Within ωB97X-D3(BJ), the pre-reaction complex of the gas-phase ligand exchange TaH$_3$F$_2$ + AlH$_3$ → TaH$_4$F + AlH$_2$F (multiplicity: singlet) is found to have a separation of the aluminum and fluorine atoms between which the reaction forms a bond of 4.13 Å and a Mayer bond order of the new Al–F bond made by the reaction of 0.00.